{"formula": "the gas-phase reaction vtms → Si(CH2)(CH3)2 + C2H4", "case": "vtms: vinyltrimethylsilane, SiC5H12", "xc": "optB88-vdW//PBE0-D3(BJ)", "remark": "the same calculation in ωB97M-V missed its lab check on main-group barriers", "activation enthalpy at 298 K (one step) [kJ/mol]": 326.9}
{"formula": "gas-phase reaction Mn(MeCp)(CO)3 + NH3 → Mn(NH2)(CO)3 + MeCpH", "xc": "PBE0-D3(BJ)", "remark": "not checked against measurements; the saddle lies below the separated products; the barrier from the reactants' complex may be much higher", "activation enthalpy at 298 K (one step, from separated reactants) [kJ/mol]": 216.1, "activation entropy at 298 K and 1 bar (one step, from separated reactants) [J/(mol K)]": -143}
{"formula": "gas-phase reaction CH3CH2I → C2H4 + HI", "xc": "r2SCAN+rVV10//PBE0-D3(BJ)", "remark": "the same calculation in ωB97M-V missed its lab check on main-group barriers", "activation enthalpy at 298 K (one step) [kJ/mol]": 198.7}
{"formula": "gas-phase reaction B(NEt2)3 + NH3 → B(NH2)(NEt2)2 + HNEt2", "xc": "ωB97M-V//PBE0-D3(BJ)", "remark": "not checked against measurements; the barrier from the reactants' complex may be much higher", "activation enthalpy at 298 K (one step, from separated reactants) [kJ/mol]": 119.7, "Gibbs energy of activation at 298 K and 1 bar (one step, from separated reactants) [kJ/mol]": 167, "Gibbs energy of activation at 500 K and 1 bar (one step, from separated reactants) [kJ/mol]": 198, "Gibbs energy of activation at 700 K and 1 bar (one step, from separated reactants) [kJ/mol]": 227}